C12H32O22Yb2 (P-1); r²SCAN+rVV10; electrons per atom (filled shells, Yb 5d): 1.1; band centre from the valence band top (filled shells, Yb 5d): -3.80 eV; electrons per atom (filled shells, Yb 4f): 13; band centre from the valence band top (filled shells, Yb 4f): -1.23 eV; electrons per atom (filled shells, H 1s): 0.5; band centre from the valence band top (filled shells, H 1s): -5.54 eV